| formula | theory | enthalpy of formation [eV atom⁻¹] | experimental value |
|---|---|---|---|
| antifluorite disodium telluride | LDA | -0.93 | formation enthalpy -343.2 kJ/mol |